PET-OMAD-S (machine-learned potential) predicts that monoclinic In4GaBAs6 in Cm has a wavenumber of the lowest-lying optical phonon at the Brillouin zone centre (negative if imaginary) of 38.07 cm^-1. SevenNet-0 (machine-learned potential) gives a 2D sheet of MoSeTe (+2% in-plane biaxial strain) a wavenumber of the lowest-lying optical phonon at the Brillouin zone centre (negative if imaginary) of 91.44 cm^-1. SevenNet-0 (machine-learned potential) gives cubic Cs2CuAsBr6 in Fm-3m a wavenumber of the lowest-lying optical phonon at the Brillouin zone centre (negative if imaginary) of -92.77 cm^-1. r2SCAN gives hexagonal HfRe2 in P6_3/mmc (biaxially strained by +0.75% in the (0001) plane) a wavenumber of the lowest-lying optical phonon at the Brillouin zone centre (negative if imaginary) of 71.40 cm^-1. Stillinger-Weber (force field) gives trigonal HgZnS2 in P3m1 (at 3 GPa) a wavenumber of the lowest-lying optical phonon at the Brillouin zone centre (negative if imaginary) of 83.00 cm^-1. AM05 predicts that hcp Cd in P63/mmc (+2% biaxial strain in the (0001) plane, other dimensions held) has a wavenumber of the lowest-lying optical phonon at the Brillouin zone centre (negative if imaginary) of 45.70 cm^-1. PBE predicts that cubic InF3 in Pm-3m (biaxially strained by -3% in the (110) plane) has a wavenumber of the lowest-lying optical phonon at the Brillouin zone centre (negative if imaginary) of 44.94 cm^-1. PET-OMat-S (machine-learned potential) predicts that GaBP2 in R3m has a wavenumber of the lowest-lying optical phonon at the Brillouin zone centre (negative if imaginary) of 126.1 cm^-1. PET-OMat-S (machine-learned potential) gives rhombohedral ScBi2AlO6 in R3 a wavenumber of the lowest-lying optical phonon at the Brillouin zone centre (negative if imaginary) of 79.27 cm^-1. PBE+D3(BJ) predicts that cubic Na2Cd3Te4 in P-43m has a wavenumber of the lowest-lying optical phonon at the Brillouin zone centre (negative if imaginary) of 25.56 cm^-1. PET-OMAD-S+D3(BJ) (machine-learned potential) gives a 2D sheet of ZrS2 (+1.5% uniaxial strain along the shortest lattice vector, other dimensions fixed) a wavenumber of the lowest-lying optical phonon at the Brillouin zone centre (negative if imaginary) of 153.2 cm^-1. GFN1-xTB (tight binding) predicts that orthorhombic AlB3N3P in Pmm2 has a wavenumber of the lowest-lying optical phonon at the Brillouin zone centre (negative if imaginary) of -243.2 cm^-1. PET-OMat-S (machine-learned potential) predicts that ScNb2AsS4 in P-3m1 has a wavenumber of the lowest-lying optical phonon at the Brillouin zone centre (negative if imaginary) of -71.90 cm^-1. CHGNet 0.3.0 (machine-learned potential) gives tetragonal InGa2As3 in I-4m2 (biaxially strained by +1.6% in the (001) plane) a wavenumber of the lowest-lying optical phonon at the Brillouin zone centre (negative if imaginary) of 32.32 cm^-1. LDA gives trigonal Ga2NP in P3m1 (under uniaxial strain of +2.4% in the [0001] direction) a wavenumber of the lowest-lying optical phonon at the Brillouin zone centre (negative if imaginary) of 92.96 cm^-1. PBEsol predicts that K4CdP2 in R-3m (+1.6% uniaxial strain along [11-20], other dimensions held) has a wavenumber of the lowest-lying optical phonon at the Brillouin zone centre (negative if imaginary) of 51.05 cm^-1. PBEsol predicts that monoclinic ZnWO4 has a wavenumber of the lowest-lying optical phonon at the Brillouin zone centre (negative if imaginary) of 91.05 cm^-1, a mean electronic dielectric constant ε∞ of 5.461 and a static refractive index n(0) averaged over directions of 2.337. In the lab, it shows a refractive index of 2.19 (single crystal, at 633 nm). LDA predicts that GaAlPN in Pmm2 has a wavenumber of the lowest-lying optical phonon at the Brillouin zone centre (negative if imaginary) of 153.0 cm^-1. LDA gives cubic GaN (under uniaxial strain of +1.6% in the [001] direction) a wavenumber of the lowest-lying optical phonon at the Brillouin zone centre (negative if imaginary) of 546.1 cm^-1. PET-OMat-S+D3(BJ) (machine-learned potential) predicts that trigonal AlIn2N3 in P-3m1 has a wavenumber of the lowest-lying optical phonon at the Brillouin zone centre (negative if imaginary) of 112.4 cm^-1. PBE predicts that a 2D sheet of VSe2 has a wavenumber of the lowest-lying optical phonon at the Brillouin zone centre (negative if imaginary) of 118.5 cm^-1. PET-MAD-S 1.6 (machine-learned potential) gives Hg4ZnSe5 in I-4m2 a wavenumber of the lowest-lying optical phonon at the Brillouin zone centre (negative if imaginary) of 18.95 cm^-1. MACE-MPA-0 (machine-learned potential) gives trigonal HfSi3C2Ge2 in P3m1 a wavenumber of the lowest-lying optical phonon at the Brillouin zone centre (negative if imaginary) of 18.35 cm^-1. r2SCAN+rVV10 gives rhombohedral Sn2SSe in R-3m a wavenumber of the lowest-lying optical phonon at the Brillouin zone centre (negative if imaginary) of -53.88 cm^-1. PBE gives trigonal CV2 in P-3m1 a wavenumber of the lowest-lying optical phonon at the Brillouin zone centre (negative if imaginary) of 210.5 cm^-1. PBE gives hexagonal perovskite CsMgCl3 (biaxially strained by -0.5% in the (0001) plane) a wavenumber of the lowest-lying optical phonon at the Brillouin zone centre (negative if imaginary) of 30.45 cm^-1, a mean electronic dielectric constant ε∞ of 2.641, a static refractive index n(0) averaged over directions of 1.625 and a double refraction (ne − no) of 0.016. PET-MAD-S 1.6 (machine-learned potential) gives tetragonal InGaPAs in P-4m2 (biaxially strained by +0.75% in the (001) plane) a wavenumber of the lowest-lying optical phonon at the Brillouin zone centre (negative if imaginary) of 52.98 cm^-1. PET-OMAD-S+D3(BJ) (machine-learned potential) gives 3R-WS2 in R3m (+2.4% shear strain between [1-100] and [0001]) a wavenumber of the lowest-lying optical phonon at the Brillouin zone centre (negative if imaginary) of 288.0 cm^-1. PBE gives wurtzite InSb a wavenumber of the lowest-lying optical phonon at the Brillouin zone centre (negative if imaginary) of 29.88 cm^-1. PBEsol gives hexagonal La2O3 in P-3m1 ((0001) in-plane biaxial strain of -3%, no out-of-plane cell relaxation) a wavenumber of the lowest-lying optical phonon at the Brillouin zone centre (negative if imaginary) of 111.3 cm^-1 and a mean electronic dielectric constant ε∞ of 4.928. Experiment gives unstrained La2O3 (P-3m1) an electronic permittivity of 4 (refractive index squared). GFN1-xTB (tight binding) gives tetragonal SnSi2 in I-4m2 ((110) in-plane biaxial strain of +1.6%, no out-of-plane cell relaxation) a wavenumber of the lowest-lying optical phonon at the Brillouin zone centre (negative if imaginary) of 45.36 cm^-1. r2SCAN gives epsilon-FeSi (under uniaxial strain of -3% in the [001] direction) a wavenumber of the lowest-lying optical phonon at the Brillouin zone centre (negative if imaginary) of 228.1 cm^-1.